Relaxed structures from a DFT study of Li on Al's site next to O on N's site in AlN (P63mc)

They can include metastable forms, forms that only their symmetry keeps from distorting, and reference structures, such as a clean host or a free molecule. Many lattices were held, and may come from another functional. Learned potentials proposed many of the starting structures, and made any amorphous part.

A supercell with the defect (79 Al, 1 Li, 79 N and 1 O atoms, charge +1, net moment 2 μB), relaxed in HSE06:
160
Lattice="-12.4285 0 0 6.2142 -5.3817 9.9579 -1.5536 13.4542 0" pbc="T T T"
Al -12.49 1.831 0.04
Al -9.269 1.828 0.038
Al -6.212 1.789 0
Al -3.123 1.804 0.004
Al -10.876 4.488 0.004
Al -7.758 4.492 0.006
Al -4.664 4.482 0.003
Al -1.563 4.497 0.004
Al -12.42 7.173 0.001
Al -9.313 7.166 0.003
Al -6.209 7.173 0.004
Al -3.112 7.164 0.005
Al -10.848 9.825 0.001
Al -1.554 9.802 0.038
Al -7.752 9.856 0.003
Al -4.659 9.864 0.007
Al -9.276 12.554 0.001
Al -6.217 12.558 0.004
Al -3.164 12.593 0.039
N -10.887 -0.89 1.938
N -7.781 -0.908 1.877
N -4.666 -0.898 1.9
N -1.564 -0.891 1.913
N -9.32 1.795 1.91
N -6.221 1.786 1.898
N -3.111 1.794 1.902
N -0.011 1.801 1.913
N -10.876 4.485 1.901
N -7.769 4.485 1.907
N -4.662 4.482 1.905
N -1.554 4.488 1.903
N -9.319 7.178 1.904
N -6.211 7.174 1.909
N -3.108 7.175 1.906
N 0.003 7.184 1.898
N -10.872 9.882 1.876
N -7.763 9.864 1.902
N -4.659 9.867 1.907
N -1.553 9.864 1.911
Al -10.884 0.883 2.486
Al -7.772 0.89 2.495
Al -4.664 0.896 2.493
Al -1.56 0.901 2.509
Al -9.325 3.591 2.497
Al -6.215 3.582 2.489
Al -3.107 3.588 2.493
Al -0.001 3.595 2.5
Al -10.874 6.279 2.488
Al -7.766 6.28 2.494
Al -4.659 6.275 2.495
Al -1.551 6.282 2.491
Al -9.32 8.974 2.485
Al -6.212 8.967 2.494
Al -3.108 8.968 2.499
Al 0.006 8.976 2.494
Al -10.901 11.675 2.49
Al -7.772 11.658 2.488
Al -4.667 11.66 2.499
Al -1.545 11.674 2.486
N -9.319 -1.795 4.392
N -6.219 -1.79 4.385
N -3.111 -1.791 4.394
N -0.009 -1.797 4.394
N -7.769 0.893 4.389
N -4.662 0.896 4.392
N -1.555 0.898 4.4
N 1.551 0.906 4.394
N -9.323 3.588 4.392
N -6.212 3.583 4.391
N -3.104 3.586 4.394
N 0.001 3.591 4.396
N -7.763 6.28 4.405
N -4.657 6.276 4.406
N -1.55 6.28 4.392
N 1.553 6.278 4.387
N -9.327 8.974 4.381
N -6.215 8.966 4.405
N -3.106 8.967 4.396
N 0.004 8.973 4.389
Al -7.772 -0.898 4.983
Al -4.664 -0.896 4.98
Al -1.554 -0.897 4.983
Al 1.548 -0.894 4.965
Al -9.325 1.791 4.979
Al -6.216 1.788 4.979
Al -3.108 1.791 4.982
Al 0.001 1.796 4.984
Al -7.768 4.475 4.967
Al -4.658 4.474 4.974
Al -1.55 4.484 4.979
Al 1.554 4.485 4.981
Al -9.329 7.181 4.964
Al -6.208 7.172 4.975
Al -3.098 7.176 4.975
Al 0.004 7.178 4.976
Al -7.777 9.873 4.964
Al -4.654 9.873 4.97
Al -1.551 9.87 4.978
Al 1.552 9.872 4.982
N -6.222 -3.587 6.866
N -3.101 -3.586 6.871
N 0.001 -3.591 6.882
N 3.106 -3.587 6.882
N -7.769 -0.897 6.882
N -4.662 -0.901 6.882
N -1.554 -0.898 6.883
N 1.552 -0.898 6.875
N -6.213 1.791 6.882
N -3.106 1.788 6.882
N 0.001 1.794 6.884
N 3.109 1.792 6.88
N -7.764 4.476 6.869
N -4.655 4.476 6.886
N -1.549 4.482 6.881
N 1.559 4.486 6.883
N -9.323 7.183 6.867
N -6.194 7.165 6.924
N -3.099 7.173 6.886
N 0.005 7.177 6.877
Al -7.776 6.272 7.398
Al -4.628 6.258 7.421
Al -6.215 8.981 7.399
Al -6.218 -1.791 7.465
Al -3.105 -1.79 7.465
Al 0.002 -1.793 7.465
Al 3.103 -1.79 7.466
Al -7.769 0.896 7.468
Al -4.659 0.894 7.468
Al -1.549 0.895 7.469
Al 1.554 0.894 7.465
Al -6.214 3.581 7.458
Al -3.093 3.576 7.464
Al 0.007 3.584 7.469
Al 3.106 3.582 7.464
Al -1.538 6.273 7.462
Al 1.555 6.279 7.463
Al -3.103 8.973 7.458
Al 0.001 8.97 7.466
Al 3.101 8.974 7.465
N -4.667 -4.266 9.303
O -4.508 6.189 9.293
N 4.472 6.173 9.303
N -1.566 -4.508 9.364
N 1.55 -4.489 9.368
N 4.651 -4.479 9.37
N -6.221 -1.782 9.367
N -3.102 -1.786 9.369
N -0.003 -1.802 9.371
N 3.105 -1.79 9.37
N -4.656 0.899 9.37
N -1.547 0.896 9.372
N 1.553 0.892 9.37
N 4.664 0.907 9.371
N -6.199 3.608 9.364
N -3.092 3.581 9.367
N 0.009 3.584 9.371
N 3.106 3.579 9.369
N -1.545 6.269 9.364
N 1.547 6.277 9.367
Li -6.095 7.108 9.923

A supercell with the defect (79 Al, 1 Li, 79 N and 1 O atoms, charge +1), relaxed in HSE06:
160
Lattice="-12.4285 0 0 6.2142 -5.3817 9.9579 -1.5536 13.4542 0" pbc="T T T"
Al -12.491 1.833 0.027
Al -9.248 1.827 0.023
Al -6.2 1.793 0
Al -10.873 4.491 0.001
Al -7.753 4.493 0.004
Al -4.658 4.483 0.002
Al -9.319 7.171 0.003
Al -6.216 7.173 0.003
N -7.749 -0.891 1.903
N -4.651 -0.894 1.896
N -1.543 -0.905 1.871
N -9.308 1.801 1.904
N -6.206 1.795 1.9
N -3.098 1.79 1.894
N -0.004 1.799 1.903
N -10.874 4.483 1.901
N -7.761 4.485 1.905
N -4.656 4.483 1.901
N -1.553 4.487 1.895
N -9.318 7.167 1.906
N -6.213 7.173 1.906
N -3.107 7.175 1.896
N -0.002 7.179 1.895
N -10.869 9.856 1.901
N -7.765 9.864 1.905
N -4.662 9.865 1.9
N -1.556 9.879 1.869
N -10.873 -0.889 2.109
Al -7.752 0.895 2.497
Al -4.655 0.898 2.49
Al -1.556 0.894 2.494
Al -10.868 0.967 2.511
Al -9.315 3.603 2.496
Al -6.207 3.588 2.493
Al -3.105 3.588 2.49
Al -0.005 3.604 2.496
Al -10.877 6.281 2.488
Al -7.764 6.278 2.497
Al -4.66 6.277 2.493
Al -1.555 6.281 2.488
Al -9.316 8.959 2.484
Al -6.215 8.964 2.493
Al -3.112 8.962 2.481
Al 0.005 8.971 2.482
Al -10.814 11.632 2.483
Al -1.602 11.63 2.517
Al -7.754 11.661 2.484
Al -4.666 11.657 2.482
N -9.316 -1.794 4.387
N -6.208 -1.79 4.385
N -3.099 -1.788 4.379
N -0.001 -1.794 4.397
N -7.764 0.9 4.393
N -4.657 0.898 4.388
N -1.552 0.893 4.386
N 1.554 0.902 4.396
N -9.322 3.588 4.393
N -6.213 3.589 4.393
N -3.106 3.587 4.388
N -0.003 3.587 4.39
N -7.767 6.277 4.406
N -4.663 6.281 4.394
N -1.557 6.278 4.386
N 1.549 6.278 4.389
N -9.323 8.967 4.388
N -6.21 8.965 4.403
N -3.099 8.971 4.377
N -0.004 8.972 4.381
Al -7.759 -0.892 4.976
Al -4.656 -0.894 4.975
Al -1.557 -0.891 4.99
Al 1.56 -0.897 4.982
Al -9.312 1.797 4.986
Al -6.208 1.795 4.98
Al -3.107 1.797 4.981
Al -0.008 1.798 4.987
Al -7.766 4.479 4.978
Al -4.657 4.486 4.983
Al -1.558 4.487 4.983
Al 1.549 4.485 4.979
Al -9.328 7.175 4.972
Al -6.211 7.168 4.988
Al -3.107 7.175 4.98
Al -0.006 7.175 4.974
Al -7.772 9.871 4.96
Al -4.648 9.871 4.961
Al -1.551 9.857 4.986
Al 1.551 9.862 4.973
N -6.222 -3.582 6.862
N -3.094 -3.582 6.861
N 0.003 -3.586 6.88
N 3.107 -3.588 6.874
N -7.767 -0.896 6.875
N -4.656 -0.898 6.877
N -1.549 -0.896 6.882
N 1.555 -0.898 6.876
N -6.212 1.793 6.88
N -3.105 1.793 6.879
N -0.001 1.792 6.88
N 3.105 1.791 6.88
N -7.773 4.48 6.889
N -4.661 4.485 6.878
N -1.557 4.485 6.881
N 1.548 4.481 6.878
N -9.33 7.174 6.885
N -6.229 7.168 6.921
N -3.11 7.181 6.875
N -0.006 7.177 6.873
Al -7.793 6.265 7.418
Al -6.209 8.983 7.382
Al 3.105 8.973 7.45
Al -6.213 -1.788 7.455
Al -3.102 -1.79 7.463
Al 0.003 -1.794 7.471
Al 3.109 -1.793 7.464
Al -7.766 0.898 7.465
Al -4.657 0.898 7.467
Al -1.554 0.899 7.473
Al 1.551 0.895 7.47
Al -6.206 3.587 7.463
Al -3.109 3.588 7.475
Al -0.008 3.587 7.47
Al 3.094 3.58 7.463
Al -4.648 6.273 7.514
Al -1.561 6.279 7.472
Al 1.535 6.273 7.459
Al -3.102 8.967 7.467
Al 0 8.968 7.465
N -4.659 -4.251 9.291
O 4.508 6.201 9.303
N -1.539 -4.483 9.368
N 1.562 -4.487 9.364
N 4.67 -4.506 9.359
N -6.217 -1.785 9.36
N -3.1 -1.782 9.366
N 0.005 -1.796 9.37
N 3.113 -1.799 9.365
N -4.663 0.899 9.369
N -1.552 0.894 9.371
N 1.551 0.893 9.369
N 4.66 0.903 9.365
N -6.224 3.606 9.364
N -3.105 3.572 9.373
N -0.006 3.582 9.369
N 3.094 3.584 9.364
N -4.601 6.25 9.373
N -1.542 6.279 9.37
N 1.543 6.269 9.361
Li -6.263 7.083 9.784
Al 4.643 4.444 9.944
Al 3.056 7.173 9.947
Al 3.102 -3.589 9.954
Al 4.653 -0.884 9.956
Al -6.213 1.8 9.953
Al 3.1 1.786 9.955
Al -4.65 4.503 9.952
Al -1.56 4.484 9.956
Al 1.537 4.476 9.957
Al -3.116 7.164 9.954
Al -0.008 7.174 9.954
